Simulation summary

* rhombohedral Sc<sub>2</sub>ZnGeO<sub>6</sub> (R3, no. 146), F substitutional on O (4-fold site), with 4.17% fluorine: r2SCAN0 calculated maximum gap around the Fermi energy 2.525 eV, calculated energy gap between occupied and unoccupied states 2.454 eV, total spin magnetic moment of the cell 1 μ_B, maximum local spin moment 0.157 μ_B
* W2S3Te (Pmn21), sheet, 1 layer: LDA (remark: doubtful) IP 5.0 eV
* BaHgPb (C2/m): LDA DOS within ~0.4 eV of E<sub>F</sub> 0.338 states/eV per atom
* monoclinic Hf<sub>2</sub>Sn<sub>2</sub>Se<sub>3</sub>S<sub>5</sub> (Cm, no. 8), 2D form, 1-layer: PBE+D3(BJ) (remark: doubtful) electron affinity 6.1 eV
* monoclinic sodium hydroxide, neutral H interstitial, cell size N<sub>atoms</sub> = 24: GGA-PBE calculated maximum gap around the Fermi energy 2.488 eV, calculated energy gap between occupied and unoccupied states 0.000 eV
* α-cristobalite SiO2 (P41212), (001) surface, 8.8 Å film: HSE06 calculated band gap 5.3 eV; vs lab value: bulk SiO2 (amorphous, fused silica): band gap 9.0 eV (298 K)
* rhombohedral AgInTe<sub>2</sub> (silver indium telluride) (R3m, no. 160): revPBE DOS within ~0.2 eV of E<sub>F</sub> 0.448 states/eV per atom, mean Fermi speed 6.277 10⁵ m/s
* In<sub>4</sub>TeS<sub>3</sub>, 2D form: HSE06 calculated band gap 2.1 eV
* TaVO4 (Cmmm), neutral Ta vacancy, 24-atom cell: GGA-PBEsol average outward displacement of the defect's nearest neighbors 0.208 angstrom, largest atomic shift in the host crystal 0.274 angstrom
* Sb<sub>2</sub>Se<sub>2</sub>Te, 2D form: GGA-PBE electron affinity 4.8 eV
* hexagonal SiSn(10-10) slab (P6<sub>3</sub>mc, no. 186), slab thickness 11.0 Å, H-passivated: GGA-PBEsol calculated minimum vertical band gap 0.748 eV
* eta-AuSn4 (Ccce), (001) surface, 10.0 Å film: GGA-PBE average nearest-neighbor distance ⟨d<sub>NN</sub>⟩ 2.823 angstrom, separation of the film's two opposite outermost atomic planes 8.924 angstrom, shortest interatomic distance d<sub>min</sub> 2.766 angstrom
* cubic Ga<sub>8</sub>PN<sub>7</sub> (Fm-3m, no. 225): LDA (remark: doubtful: it includes the strain energy of another functional's geometry) ΔE<sub>mix</sub> vs. Fm-3m GaN and Fm-3m GaP 193.2 meV/atom
* trigonal GaAlN<sub>2</sub> (P3m1, no. 156), neutral antisite Al on the Ga sublattice, cell size N<sub>atoms</sub> = 36: PBE0@PBE calculated maximum gap around the Fermi energy 4.756 eV, calculated energy gap between occupied and unoccupied states 4.756 eV
* WC-type niobium nitride: GGA-PBE unit-cell parameter a 2.960 angstrom, unit-cell parameter c 2.881 angstrom, calculated density 8.123 g cm⁻³, average nearest-neighbor distance ⟨d<sub>NN</sub>⟩ 2.235 angstrom, shortest interatomic distance d<sub>min</sub> 2.235 angstrom; vs lab value: a = 2.95 Å (WC type, Nb-rich limit of homogeneity range); NbN (NaCl type, Fm-3m): density 8.4 g/cm³
* tetragonal Ti<sub>2</sub>TaNi<sub>2</sub>Al<sub>11</sub> (P4mm, no. 99), neutral Al vacancy (site 7 of 7), 32-atom supercell, referenced to the pure elements: GGA-PBEsol (remark: doubtful: it includes the strain energy of another functional's geometry) E<sub>f</sub> 0.6 eV